## La2MgIn9 (P-3m1), under biaxial strain of +3% in the (0001) plane, other dimensions fixed
DFT (PBE) results
density of states within about 0.4 eV of the Fermi energy: 0.574 states/eV per atom
energy relative to the unstrained structure: 16.02 meV atom⁻¹
mean in-plane stress σ∥ (positive = tensile): 2.857 GPa

## Ti2IrNiSi4 (Pm)
DFT (PBE) results
calculated band gap Eg: 0.00 eV

## Y3NiB7 (Cmcm)
DFT (PBE) results
atomic volume: 11.5 A^3/atom

## B2 AuMg (Pm-3m)
DFT (PBE) results
unit cell dimension a: 3.303 Å
D_calc: 10.19 g/cm³
mean nearest-neighbour distance: 2.861 Å
minimum first-shell coordination distance d_min of Au: 2.861 Å
longest center-to-vertex distance in the Au coordination polyhedron: 2.861 Å
measured: a = 3.259 Å (CsCl type)